Computed values

amorphous indium zinc oxide with an atomic In:Zn ratio of 2:1, O atom (bonded to 2 In and 1 Zn; 3.71 Å from the defect) at an O vacancy (charge +2; the missing O was bonded to 3 In; nearest metals In at 2.1 Å, In at 2.6 Å, In at 3.4 Å, In at 3.5 Å and In at 3.5 Å); r²SCAN (remark: not checked against measurements; a learned potential made the glass; without the cell's charged background, about 0.2 eV higher per unit of positive charge; with the core hole its sign may differ); initial-state chemical shift of the O 1s binding energy from its mean in the defect-free film -0.18 eV; O 1s binding energy shift without final-state effects, relative to the same atom in the absence of the defect -0.08 eV